First-principles data

Calculations on 2H-ZnSe with Stillinger-Weber (force field) yield a minimum optical phonon frequency ω_min at the Γ point (imaginary modes negative) of 77.05 cm⁻¹. With PET-OMAD-S (machine-learned potential), we obtain for cubic Li3Sb a minimum optical phonon frequency ω_min at the Γ point (imaginary modes negative) of 175.2 cm⁻¹.